First-principles data

At the optPBE-vdW level, a two-dimensional (2D) nanosheet of W2SeTe3 (remark: doubtful) shows an electron affinity of 3.75 eV.

According to DFT-r2SCAN, a two-dimensional (2D) nanosheet of AsP3 (space group Pm, monoclinic) (number of layers: 3) (remark: doubtful) has an electron affinity of 4.12 eV.

According to r2SCAN+rVV10+SOC, the (001) surface of CaPtH4 (space group Immm) (10.2 Å film) has an electron affinity of 4.47 eV.

At the DFT-r2SCAN level, a (100)-oriented SrTeF6 surface (space group C2/m, monoclinic) (slab thickness = 13.4 Å) shows an electron affinity of 2.30 eV.

At the r2SCAN+D4 level, a (100)-oriented Bi2O2Se surface (space group C2/c, monoclinic) (slab thickness = 16.5 Å) shows an electron affinity of 2.88 eV.

At the r2SCAN+D3(BJ) level, a two-dimensional (2D) nanosheet of CeH2P2O6 (space group P-3m1, trigonal) (number of layers: 2) shows an electron affinity of 5.32 eV.

According to DFT-r2SCAN, a (100)-oriented CdAs2 surface (space group P41212, tetragonal) (slab thickness = 8.4 Å) has an electron affinity of 4.25 eV.

According to DFT-HSE06, a (010)-oriented GaAlSSe2 surface (space group Cc, monoclinic) (slab thickness = 5.7 Å) has an electron affinity of 3.86 eV.